Computed values

Within r2SCAN+rVV10, MeNCH2 adsorbed on α-cristobalite SiO2(101) with 4.9 single silanols per nm² (molecular adsorbate, areal density 0.61 nm⁻²) is found to have a min. d(H···N), H-bond with surface O-H as the donor of 1.69 Å, a largest Δd(C-N) on adsorption of 0.005 Å and a largest Δd(C-H) on adsorption of -0.005 Å.